Computed values

cubic ordered Mg0.75Cd0.25Te [P-43m, no. 215], C_i defect, an ordered alloy by DD-RSH-CAM -> dNN(C–Te) at q = +3 2.10 angstrom, dNN(C–Mg) at q = +1 2.05 angstrom, dNN(C–Te) at q = 0 2.03 angstrom, dNN(C–Mg) at q = -1 2.14 angstrom, dNN(C–Mg) at q = -2 2.10 angstrom